Computed values

Formula; Symmetry; Method; Average electron effective mass [m_e]
CsRbPtI6; F-43m; GGA-PBEsol; 0.31